{"compound": "CeSi", "space_group": "Pnma", "system": "-2% [010] uniaxial strain", "method": "CHGNet 0.3.0 (machine-learned potential)", "ΔE vs. the undeformed cell [meV/atom]": 1.578, "uniaxial tensile stress (negative in compression) [GPa]": -1.093}
{"compound": "InSc2YN4", "space_group": "P2/m", "system": "(001) in-plane biaxial strain of +1.5%", "method": "DFT (PBEsol)", "ΔE vs. the undeformed cell [meV/atom]": 6.596, "average of the two in-plane principal stresses (tension taken as positive) [GPa]": 6.042}
{"compound": "Co6MoW", "space_group": "P-6m2", "system": "(11-20) in-plane biaxial strain of +1.6%", "method": "EAM (force field)", "ΔE vs. the undeformed cell [meV/atom]": -17.16, "average of the two in-plane principal stresses (tension taken as positive) [GPa]": 0.308}
{"compound": "ZnBaOS", "space_group": "Cmcm", "system": "-3% [100] uniaxial strain, lateral dimensions fixed", "method": "r²SCAN+D3(BJ)-ATM", "ΔE vs. the undeformed cell [meV/atom]": 8.150, "uniaxial tensile stress (negative in compression) [GPa]": -4.658}
{"compound": "Mo2N", "space_group": "I41/amd", "system": "+2% biaxial strain in the (001) plane, other dimensions held", "method": "MACE-MPA-0 (machine-learned potential)", "ΔE vs. the undeformed cell [meV/atom]": 21.04, "average of the two in-plane principal stresses (tension taken as positive) [GPa]": 12.83}
{"compound": "Ti2CaSrO6", "space_group": "Cmcm", "system": "(001) in-plane biaxial strain of -1%", "method": "CHGNet 0.3.0+D3(BJ) (machine-learned potential)", "ΔE vs. the undeformed cell [meV/atom]": 2.033, "average of the two in-plane principal stresses (tension taken as positive) [GPa]": -2.894}
{"compound": "Na6SbBi", "space_group": "P-6m2", "system": "+1% [1-100] uniaxial strain", "method": "r2SCAN meta-GGA", "ΔE vs. the undeformed cell [meV/atom]": 0.350, "uniaxial tensile stress (negative in compression) [GPa]": 0.370}
{"compound": "SiO2", "space_group": "P6222", "system": "(0001) in-plane biaxial strain of +1%", "method": "DFT (PBEsol)", "ΔE vs. the undeformed cell [meV/atom]": 1.179, "average of the two in-plane principal stresses (tension taken as positive) [GPa]": 1.410}